Computed values

Crystal  Symmetry  Theory  Electron band mass [m_0]
SrSn2Te3  P-3m1  OFR2  0.19
AlHf2NbO8  I-4m2  DFT-LDA  1.12